monoclinic NbAlO4(010), terminated by NbAlO4 over NbAlO4
functional: DFT-r2SCAN
displacement of surface aluminum atoms away from the middle of the slab: -0.19 Å
displacement of surface niobium atoms away from the middle of the slab: 0.04 Å

SnMg2GeN4 (#31), substitutional nickel impurity at the tin site
functional: r²SCAN with HSE06 band edges
(+2/+1) defect level above the top of the valence band: 0.32 eV
(+2/+1) defect level below the bottom of the conduction band: 2.41 eV
(+1/0) defect level above the top of the valence band: 0.64 eV
(+1/0) defect level below the bottom of the conduction band: 2.09 eV
(0/-1) defect level above the top of the valence band: 1.45 eV
(0/-1) defect level below the bottom of the conduction band: 1.28 eV

Fe0.75Mn0.25Pt (#123), substitutionally disordered alloy
functional: DFT-r2SCAN
remark: One of its two starts of the spins gave no result, and may have been far lower, so its energies are only upper limits
cell volume per atom: 14.2 A^3/atom

w-AlN, vacancy–carbon defect pair (V_Al–C_N)
functional: PBE0
remark: C_N–v_Al(-4) may not be converged; C_N–v_Al can rearrange into a lower defect; v_Al can rearrange into a lower defect
complex binding energy for C_N[-1] + V_Al[-3] -> (C_N–V_Al)[-4] (energy released on pairing): -1.99 eV